Calculations on AuAg5Ti4 (space group Amm2, No. 38) with r²SCAN yield a net magnetic moment μ of 0.41 μB/atom.